HSE06 ΔSCF on HSE06+D3(BJ) geometries predicts that an O atom (bonded to 1 H at 0.97 Å and 3 Hf at 2.10 to 2.67 Å; bonded to the added H; 2.7 Å into the amorphous HfO2 from the interface) at interstitial H (charge +1; 1.7 Å into the amorphous HfO2 from the interface) in a stack of a-HfO<sub>2</sub>/ML-WSe<sub>2</sub> (remark: atoms' shifts narrowly missed their lab check; one small model of the interface; includes a wider rearrangement of the stack) has an O 1s binding energy shift relative to the average inside the defect-free amorphous HfO<sub>2</sub> of 1.86 eV.
HSE06 ΔSCF gives an O atom (bonded to 4 Hf at 2.11 to 2.36 Å; 2.7 Å from the defect's centre; 3.4 Å into the amorphous HfO2 from the interface) at an O vacancy (charge +2; 1.9 Å into the amorphous HfO2 from the interface) in a stack of a-HfO<sub>2</sub>/a-InGaZnO<sub>4</sub> stack (remark: atoms' shifts narrowly missed their lab check; one small model of the interface; includes a wider rearrangement of the stack; atoms move off their sites; the defect has rebonded away from its first site) an O 1s binding energy shift relative to the average inside the defect-free amorphous HfO<sub>2</sub> of 0.15 eV.